Computed values

With r2SCAN+rVV10 shifted to the HSE06 gap, we obtain for C4H7N3O [P2_1/c, #14] a n (E ∥ b, λ = 589 nm) of 1.58, a refractive index for 589 nm light polarised parallel to the a-axis of 1.65 and a refractive index along c* at a wavelength of 589 nm of 1.75.
Calculations on Tl3Pb2SbS6 [C2/m] with r2SCAN+rVV10 shifted to the HSE06 gap yield a refractive index (589 nm, 38° from c) of 2.80, a n (E ∥ b, λ = 589 nm) of 3.19 and a n (λ = 589 nm, E at 20° to a) of 3.23.
With r2SCAN shifted to the HSE06 gap, we obtain for strontium silicide (Sr3Si4) [P4_2/mnm, #136] a real part of the refractive index at 589 nm with the electric field perpendicular to c of 3.73 and a nc(589 nm) of 3.69.
Calculations on mercury iron plutonium oxide (HgFePuO6) [P-31c, #163] with r2SCAN+U shifted to the HSE06 gap yield a real part of the refractive index at 589 nm with the electric field perpendicular to c of 3.07 and a nc(589 nm) of 2.70.
With r2SCAN shifted to the HSE06 gap, we obtain for cadmium indium titanium oxide (CdIn2TiO6) [R3, #146] a real part of the refractive index at 589 nm with the electric field perpendicular to c of 2.22 and a nc(589 nm) of 2.13.
With r2SCAN+rVV10 shifted to the HSE06 gap, we obtain for AgBSe2 [P2_1, #4] a n (λ = 589 nm, E at 11° to a) of 2.73, a n (E ∥ b, λ = 589 nm) of 2.81 and a refractive index (589 nm, 15° from c) of 3.27.
Calculations on cesium zirconium molybdenum oxide (Cs2ZrMo3O12) [C2/c, #15] with r2SCAN shifted to the HSE06 gap yield a nc(589 nm) of 1.85, a n (E ∥ b, λ = 589 nm) of 1.89 and a refractive index along a* (λ = 589 nm) of 1.91.
With r2SCAN+rVV10 shifted to the HSE06 gap, we obtain for GeRbS4Sm [P2_1/m, #11] a refractive index (589 nm, 33° from c) of 2.24, a n (E ∥ b, λ = 589 nm) of 2.28 and a n (λ = 589 nm, E at 14° to a) of 2.35.
Calculations on ClFYb [P4/nmm, #129] with r2SCAN shifted to the HSE06 gap + SOC yield a real part of the refractive index at 589 nm with the electric field perpendicular to c of 2.02 and a nc(589 nm) of 1.89.
With r2SCAN shifted to the HSE06 gap, we obtain for LuAP [R-3c, #167] a real part of the refractive index at 589 nm with the electric field perpendicular to c of 1.98 and a nc(589 nm) of 1.94. In experiments on LuAlO3 (Pnma), the refractive index is 1.94 (single crystal, at 365 nm, Ce-activated) and the refractive index is 1.94 (298 K, Ce-activated).
Calculations on Mg2Al2S5 [P-3m1] with r2SCAN+rVV10 shifted to the HSE06 gap yield a real part of the refractive index at 589 nm with the electric field perpendicular to c of 2.24 and a nc(589 nm) of 2.31.
With r2SCAN+rVV10 shifted to the HSE06 gap, we obtain for strontium selenide (SrSe2) [C2/c, #15] a refractive index along c* at a wavelength of 589 nm of 2.22, a n (E ∥ b, λ = 589 nm) of 3.35 and a refractive index for 589 nm light polarised parallel to the a-axis of 5.62.
Calculations on Ba3Sr3Mo2N8 [P212121] with r2SCAN shifted to the HSE06 gap yield a refractive index for 589 nm light polarised parallel to the a-axis of 2.43, a n (E ∥ b, λ = 589 nm) of 2.48 and a nc(589 nm) of 2.47.
With r2SCAN+U+rVV10 shifted to the HSE06 gap, we obtain for mercury titanium vanadium iodide (HgTiVI6) [P312, #149] a real part of the refractive index at 589 nm with the electric field perpendicular to c of 3.05 and a nc(589 nm) of 2.84.
Calculations on S2SeTl2 [Cmc2_1, #36] with r2SCAN+rVV10 shifted to the HSE06 gap yield a refractive index for 589 nm light polarised parallel to the a-axis of 3.80, a n (E ∥ b, λ = 589 nm) of 3.25 and a nc(589 nm) of 3.41.
With r2SCAN shifted to the HSE06 gap, we obtain for calcium zinc phosphide (Ca2ZnP2) [P6_3/mmc, #194] a real part of the refractive index at 589 nm with the electric field perpendicular to c of 3.26 and a nc(589 nm) of 4.64.
Calculations on thorium sulfide (ThS3) [P2_1/m, #11] with r2SCAN+rVV10 shifted to the HSE06 gap yield a refractive index along c* at a wavelength of 589 nm of 2.42, a n (E ∥ b, λ = 589 nm) of 2.56 and a refractive index for 589 nm light polarised parallel to the a-axis of 2.67.
Calculations on K3Ni(CO3)(PO4) [Pmmn] with r2SCAN+U shifted to the HSE06 gap yield a refractive index for 589 nm light polarised parallel to the a-axis of 1.62, a n (E ∥ b, λ = 589 nm) of 1.58 and a nc(589 nm) of 1.65.
With r2SCAN+U shifted to the HSE06 gap, we obtain for barium chromium fluoride (BaCrF5) [C2/c, #15] a nc(589 nm) of 1.46, a n (E ∥ b, λ = 589 nm) of 1.48 and a refractive index along a* (λ = 589 nm) of 1.50.
With r2SCAN+U shifted to the HSE06 gap, we obtain for KLuNiO3 [Cmcm] a refractive index for 589 nm light polarised parallel to the a-axis of 1.91, a n (E ∥ b, λ = 589 nm) of 1.78 and a nc(589 nm) of 1.96.
Calculations on Mn2O14RaSi4Sr2 [C2, #5] with r2SCAN+U shifted to the HSE06 gap yield an index of refraction at 589 nm approximately perpendicular to the bc-plane of 1.76, a n (E ∥ b, λ = 589 nm) of 1.77 and a refractive index (589 nm, 5° from c) of 1.84.
Calculations on sodium lithium cadmium fluoride (NaLiCd2F6) [R3, #146] with r2SCAN shifted to the HSE06 gap yield a real part of the refractive index at 589 nm with the electric field perpendicular to c of 1.50 and a nc(589 nm) of 1.49.
Calculations on HNbTe2 [R3m, #160] with r2SCAN+rVV10 shifted to the HSE06 gap yield a real part of the refractive index at 589 nm with the electric field perpendicular to c of 5.08 and a nc(589 nm) of 4.04.
With r2SCAN+U shifted to the HSE06 gap, we obtain for barium lutetium iron oxide (BaLuFe4O7) [P2_1, #4] a refractive index (589 nm, 43° from c) of 2.18, a n (λ = 589 nm, E at 44° to a) of 2.29 and a n (E ∥ b, λ = 589 nm) of 2.33.